First-principles data

With DFT-PBE, we obtain for a substitutional germanium impurity at the silicon site in CaCu2Si2 (I4/mmm, tetragonal) (Ge doping level: 25%) (remark: doubtful) a change in volume per atom of 2.026 %. With DFT-PBE, we obtain for Fe substituting for Cr in Cr (Im-3m) (1 in 32) (remark: doubtful) a change in volume per atom of -0.108 %. With DFT-PBE, we obtain for a substitutional indium impurity at the tin site (next to 3 Co and 3 Cu) in AuCoCu2Sn4 (P3m1, trigonal) (In doping level: 25%) (remark: doubtful) a change in volume per atom of 0.438 %. Calculations on a substitutional zirconium impurity at the hafnium site (next to 2 C and 4 N) in CHf4N3 (Cmmm, orthorhombic) (Zr doping level: 25%) with DFT-r2SCAN (remark: doubtful) yield a change in volume per atom of 1.295 %.